HgS [C2/c] by r2SCAN+rVV10 → density 7.94 g/cm³, energy above competing phases 28 meV/atom, cohesive energy 2.12 eV/atom [experiment: HgS (cinnabar, P3121): density = 8.176 g/cm³ (298 K, artificial); HgS (phase not stated): cohesive energy = 95 kcal/mol, or 2.06 eV per atom]
Tl2Lu2SnS5 [R3m] by r2SCAN+rVV10 → calculated band gap 0.49 eV
Na3Cr4O8 [R-3m] by hybrid DFT (HSE06) → band gap by HSE06 1.31 eV
rhombohedral B1 Cs2 K1 P2 [#166] by hybrid DFT (HSE06) → calculated band gap 2.48 eV